Calculated properties

We ran PBEsol on Bi_Hf in BaB2HfO6 (R-3) (on 1 of 4 sublattice sites) and found that its net spin moment of the cell is 0.999 μB and its largest spin moment on one atom is 0.184 μB.
We ran PBEsol on Nb_i[0] in InNbO4 (Pnc2) (simulation box of 24 atoms) (remark: doubtful) and found that its net spin moment of the cell is 0.433 μB and its largest spin moment on one atom is 0.109 μB.
We ran r2SCAN+SOC on La substituting for Pu in PuAl2 (Fd-3m) (1 in 16) (remark: doubtful: the moment doesn't fit the electron count, so bands are partly filled on this k-mesh) and found that its net spin moment of the cell is 3.691 μB, its largest spin moment on one atom is 5.141 μB and its largest orbital moment on one atom, in size is 1.708 μB.
When Ta substituting for W in WOCl4 (I4) (1 in 5) is calculated with MS0, the net spin moment of the cell is 0.999 μB and the largest spin moment on one atom is 0.149 μB.
When Pt substituting for Li (10-fold site) in Li4OBr2 (I4/mmm) (1 in 36) is calculated with rMS-RPBEl, the net spin moment of the cell is 1 μB and the largest spin moment on one atom is 0.592 μB.
When Va_I[0] in Ra2AsI (R-3m) (simulation box of 28 atoms) is calculated with r2SCAN+D3(BJ), the net spin moment of the cell is 1 μB and the largest spin moment on one atom is 0.017 μB.
When Sr_La in La2FeZnO6 (R-3) (on 1 of 8 sublattice sites) is calculated with r2SCAN, the net spin moment of the cell is 15 μB and the largest spin moment on one atom is 3.288 μB.
We ran r2SCAN+rVV10 on C substituting for N (6-fold site) in Ca3NbN3 (Cmcm) (1 in 12) (remark: doubtful: the cells may be in different spin or electronic states, so their differences needn't come from the stated change) and found that its net spin moment of the cell is 0.333 μB and its largest spin moment on one atom is 0.081 μB.
We ran PBEsol on Hg_In in Ba2RuInO6 (Fm-3m) (on 1 of 4 sublattice sites) (remark: not the ground state) and found that its net spin moment of the cell is 11 μB and its largest spin moment on one atom is 1.619 μB.
We ran PBEsol+SOC on Ir_Cd in wurtzite CdS (on 1 of 18 sublattice sites) (remark: doubtful: the moment doesn't fit the electron count, so bands are partly filled on this k-mesh) and found that its net spin moment of the cell is 2.869 μB, its largest spin moment on one atom is 1.514 μB and its largest orbital moment on one atom, in size is 0.536 μB.
We ran LDA on Al_Nb in cation-ordered rock salt Li3NbO4 (on 1 of 4 sublattice sites) and found that its net spin moment of the cell is 2 μB and its largest spin moment on one atom is 0.530 μB.
When Va_Lu[0] in LuWO4Cl (P-1) (simulation box of 42 atoms) is calculated with PBEsol, the net spin moment of the cell is 1 μB and the largest spin moment on one atom is 0.385 μB.
When As substituting for S (4-fold site) in BaCo2S3 (Cmcm) (1 in 12) is calculated with HSE06 (remark: doubtful: the result may owe much to the strain of another method's geometry), the net spin moment of the cell is 19 μB and the largest spin moment on one atom is 2.320 μB.
When Al substituting for Ni in Rb2NiF4 (I4/mmm) (1 in 4) is calculated with MS-PBEl, the net spin moment of the cell is 1.051 μB and the largest spin moment on one atom is 1.690 μB.
We ran AM05 on Sb substituting for Si in Ag2CdSiS4 (Pmn21) (1 in 4) and found that its net spin moment of the cell is 0.924 μB and its largest spin moment on one atom is 0.148 μB.
We ran TASK on P_S in Cd4MnS4Se (I-4) (25% P doping) and found that its net spin moment of the cell is 4 μB and its largest spin moment on one atom is 4.088 μB.